Q: What does r2SCAN+rVV10 give for Cl24 Mo1 Rh7 Se36 (P1, No. 1)?
A: The volume is 26.1 Å³ per atom.

Task: estimate the PBE0 result for CaCrO4·H2O (Pbca, No. 61).
Answer: calculated energy band gap 5.28 eV

Q: What does DFT (r2SCAN) give for B2 CoBe?
A: The calculated density is 6.62 g/cm³, the E_coh is 4.44 eV atom⁻¹ and the DOS at E_F is 0.848 per eV per atom.
When CoBe (Pm-3m) is measured, the density is 6.307 g/cm³ (X-ray density).

Task: estimate the r2SCAN+rVV10 result for the (10-13) surface of LiGeSbTe3 (P3m1).
Answer: surface formation energy 0.38 J m⁻²

Task: estimate the hybrid DFT (HSE06) result for As4 K1 N3 O6 (P6/mmm, No. 191).
Answer: magnetic moment 0.00 Bohr magnetons per atom

Q: What does DFT (r2SCAN) give for Al4 Ga2 O9 (0001) (P-3c1, No. 165)?
A: The surface formation energy is 1.52 J m⁻².

Task: estimate the DFT (r2SCAN) result for Pd3 Rb2 Se4 (Fddd, No. 70).
Answer: bulk modulus 22 GPa

Task: estimate the DFT (r2SCAN) result for minrecordite (CaZn(CO3)2).
Answer: shear modulus μ 42 GPa and E-modulus 111 GPa

Q: What does HSE06 (on a learned potential's structures, which DFT didn't relax again where its forces were small, with any size correction from that potential's own relaxations, and in HSE06's lattice) give for LiMnO2 (Pmmn)?
A: The HSE06 migration barrier of interstitial Cu along the lowest-energy path is 0.101 eV.

Q: What does DFT (r2SCAN) give for Ag5 In1 Sn1 (100) (C2/c, No. 15) (slab: large)?
A: The adsorption energy E_ads of H at the r2SCAN level is 0.22 eV, the *CO adsorption energy ΔE from r2SCAN is -0.41 eV and the difference in adsorption energy (H minus CO) at the r2SCAN level is 0.64 eV.

Task: estimate the an optimally tuned hybrid (PBE-based) result for Al2 O6 Se1 (P4_2/mnm, No. 136).
Answer: tuned percentage of short-range HF exchange 29.2 % and Wannier spread Ω of the orbital used for tuning 0.77 Å²

Task: estimate the DFT (r2SCAN) result for the (061) surface of MgZr8 (Cmcm).
Answer: surface formation energy 1.63 J m⁻²

Q: What does DFT (r2SCAN) give for K3 N1 O3 (310) (I4cm, No. 108)?
A: The surface formation energy is 0.33 J m⁻².

Task: estimate the DFT (r2SCAN) result for Cr1 Gd1 O6 Te1 (P-31c, No. 163).
Answer: heat of formation -2.34 eV atom⁻¹

Q: What does hybrid DFT (HSE06) give for Pd1 S1 Sn1 (P2_13, No. 198)?
A: The calculated energy band gap is 0.34 eV.

Task: estimate the r2SCAN+rVV10 result for Sb2 Sr1 Zn2 (P-3m1, No. 164).
Answer: bulk modulus 50 GPa